{"compound": "Bi4O4Se3", "space_group": "Amm2, no. 38", "system": "substitutional Mo on the Bi site (MoBi)", "method": "r²SCAN, against HSE06's band edges", "defect luminescence band maximum [eV]": 0.29, "classical energy barrier to non-radiative capture at the defect [eV]": 0.03}
{"compound": "Zn2GaPN4", "space_group": "I-4, no. 82", "system": "substitutional Si on the N site (SiN)", "method": "r²SCAN, against HSE06's band edges", "defect luminescence band maximum [eV]": 1.99, "classical energy barrier to non-radiative capture at the defect [eV]": 2.09}
{"compound": "Sc2O3", "space_group": "R-3c, no. 167", "system": "substitutional Ca on the Sc site (CaSc)", "method": "r²SCAN, against HSE06's band edges", "defect luminescence band maximum [eV]": 3.82, "classical energy barrier to non-radiative capture at the defect [eV]": 3.11}
{"compound": "wolframite-type ScTaO4", "system": "substitutional P on the O site (PO)", "method": "r²SCAN, against HSE06's band edges", "defect luminescence band maximum [eV]": 2.25, "classical energy barrier to non-radiative capture at the defect [eV]": 1.31}